{"compound": "neodymium-doped HfO₂ in the polar Pca2_1 phase, Nd on 6.25% of cation sites with compensating V_O on 1.56% of O sites", "system": "(111) film with ε_xx = ε_yy = +2% in the film plane, one Hf₃₀Nd₂O₆₃ SQS supercell, all polar units switched together via the tetragonal phase", "method": "r2SCAN+rVV10", "remark": "not checked against measurements; the tetragonal structure is no minimum here, so the path may pass by others", "switching barrier E_b [meV per formula unit]": 61.0, "energy of the switched state referenced to the as-built state, dopants staying on the same sites [meV per formula unit]": 29.2, "P_sp (half the switching charge along c) [μC cm⁻²]": 43.4, "projection of the spontaneous electric polarisation onto the film normal [μC cm⁻²]": 24.7}
{"compound": "magnesium-doped HfO₂ in the polar Pca2_1 phase, Mg on 6.25% of cation sites with compensating V_O on 3.12% of O sites", "system": "(001) film, in-plane biaxial strain -2%, a single quasi-random Hf₃₀Mg₂O₆₂ configuration, best (lowest) unconstrained path found for reversing P in 32 f.u.", "method": "LDA", "remark": "not checked against measurements", "switching barrier E_b [meV per formula unit]": 29.5}